Calculated properties

Calculations on interstitial Pr in Pr2O2Te (I4/mmm) with r2SCAN with HSE06 band edges yield a zero-phonon line energy E_ZPL for capture of a hole by the defect with charge +2 of 1.20 eV, a relaxation energy for hole capture in charge state +2 of 0.61 eV, a ⟨ħω⟩ (h⁺ capture, initial q = +2) of 39 meV, a lower bound on the HR factor for hole capture at charge +2 of 15.5, a classical nonradiative hole-trapping barrier (defect charge +2 before capture) of 0.14 eV and a peak photon energy emitted if hole capture by the +2 charge state is radiative of 0.59 eV.